At the DFT-r2SCAN level, KRb3F8 [Immm] shows a calculated density of 3.415 g/cc, an average nearest-neighbor distance ⟨d_NN⟩ of 2.217 Å, an a of 5.432 Å, a b-axis length of 7.394 Å, a c of 10.83 Å and a mean Rb–neighbor distance (10 nearest neighbors) of 2.867 Å.
At the MS2 level, CaLiScIn [F-43m, no. 216] (remark: doubtful: it includes the strain energy of another functional's geometry) shows a formation energy per atom of -0.25 eV atom⁻¹.